* BaLaBi2S6 (P21/c), (011) surface, ending in S over S, from the bulk band edges: HSE06 electron affinity (EA) 3.9 eV
* CuGa2AsTe2 (I-4m2, no. 119), (001) surface plane, top layer a half layer of Cu, then Te, from the bulk band edges: HSE06 electron affinity (EA) 3.8 eV
* BiGeTe3 (P-31m, no. 162), (0001) surface plane, top layer 3 Te, then Ge, from the bulk band edges: HSE06 electron affinity (EA) 4.3 eV
* Nd2(C2O4)3·6H2O (P-1), (01-1) surface, ending in half a plane of C2H4 over O, from the bulk band edges: HSE06 (remark: 4f levels left out) electron affinity (EA) 1.8 eV
* GdP5 (P21/m), (010) surface, ending in half a plane of GdP over P, from the bulk band edges: HSE06 electron affinity (EA) 4.3 eV
* Sr3SbP (Pnma, no. 62), (001) surface plane, top layer 2 Sr, then Sr, from the bulk band edges: r2SCAN+rVV10 electron affinity (EA) 1.7 eV
* hexagonal InGaO3, (10-11) surface plane, top layer a half layer of In, then 2 O, from the bulk band edges: r2SCAN electron affinity (EA) 4.0 eV
* Ba5Se4S (Immm), (001) surface, ending in half a plane of BaSe over BaSe, BaSe and BaSe, from the bulk band edges: HSE06 electron affinity (EA) 2.1 eV
* ordered ZnTe0.125Se0.875 (F-43m, no. 216), (100) surface plane, top layer a half layer of Zn, then 4 Se, from the bulk band edges: r2SCAN electron affinity (EA) 3.9 eV
* BiTa3O9 (P2_1/m, no. 11), (10-1) surface plane, top layer Bi, then 2 O, from the bulk band edges: r2SCAN electron affinity (EA) 3.2 eV
* Ti2Fe2RhIrAl2 (P-4m2, no. 115), (101) surface plane, top layer 2 Fe, then 2 Al, from the bulk band edges: HSE06 electron affinity (EA) 2.8 eV
* V(PO4)F (P-1, no. 2), (011) surface plane, top layer O, then F and PO, from the bulk band edges: HSE06 electron affinity (EA) 6.0 eV
* PbIn2S4 (Pnma), (100) surface, ending in Pb over S, from the bulk band edges: r2SCAN electron affinity (EA) 3.7 eV
* C9H11Cd2NO13 (P-1, no. 2), (010) surface plane, top layer a half layer of H2O2, then H, from the bulk band edges: HSE06 electron affinity (EA) 3.8 eV
* 4H-ZnS (P63mc), (21-30) surface, ending in ZnS over Zn2S2, from the bulk band edges: r2SCAN electron affinity (EA) 3.6 eV [expt.: ZnS (phase not stated): electron affinity = 3.9 eV (300 K)]
* ordered GeSe0.25S0.75 (Pm, no. 6), (001) surface plane, top layer Se, then Ge, from the bulk band edges: HSE06 electron affinity (EA) 3.9 eV
* M'-type LuTaO4, (11-1) surface plane, top layer O, then O, O and TaO, from the bulk band edges: HSE06 electron affinity (EA) 2.7 eV
* MgF2 (Pa-3), (110) surface, ending in F over Mg2F2, from the bulk band edges: r2SCAN electron affinity (EA) 1.1 eV
* Cr2TeO6 (P4_2/mnm, no. 136), (100) surface plane, top layer 3 O, then Cr2Te, from the bulk band edges: HSE06 electron affinity (EA) 5.2 eV
* PbZr3O8 (I-42m), (114) surface, ending in half a plane of O over 2 O (out of 3 O) and PbZr, from the bulk band edges: HSE06 electron affinity (EA) 4.9 eV
* Sr4RhO6 (R-3c), (02-21) surface, ending in O (out of Sr2O2) over O and Sr2Rh, from the bulk band edges: HSE06 electron affinity (EA) 3.8 eV
* orthorhombic cordierite Mg2Al4Si5O18, (111) surface plane, top layer a half layer of O, then MgO, from the bulk band edges: HSE06 electron affinity (EA) 2.1 eV
* high-temperature monoclinic BiPO4, (010) surface plane, top layer O, then BiPO2, from the bulk band edges: HSE06 electron affinity (EA) 3.1 eV
* BaBiO2I (Cmcm, no. 63), (130) surface plane, top layer BaBiO2I, then BaBiO2I, from the bulk band edges: HSE06 electron affinity (EA) 1.7 eV